First-principles data

Calculations on H interstitial near the 4H-SiC(11-20)/nitrided SiO2 interface (4.9 Å into the amorphous SiO2 from interface 2, bonded to 1 O at charge +1, bonded to 1 Si at charge -1) with HISS (remark: one site in one model; a metastable level in HSE06; its depth differs with its charge; the same calculation in HSE06 missed its lab check) yield a transition level above valence band of 4H-SiC (0/-1) of 2.04 eV. Calculations on a C dangling bond (backed by three Si) with added OH near the interface of Al2O3 on 4H-SiC(0001) (1.1 Å into the 4H-SiC from interface 2, the C face, (000-1), of 4H-SiC against Al2O3) with r²SCAN (remark: one site in one model; one charge is only metastable; a lower structure may be missing; the passivant also bonds to other atoms; the passivant doesn't stay bonded at the defect; the defect moves or rebonds away from this site; its depth differs with its charge; the same calculation in HSE06 missed its lab check) yield a transition level above valence band of 4H-SiC (+1/0) of -0.02 eV.